{"compound": "Al5 Co4 Mn1", "space_group": "P4/mmm", "method": "SevenNet-0 (machine-learned potential)", "bulk modulus [GPa]": 182}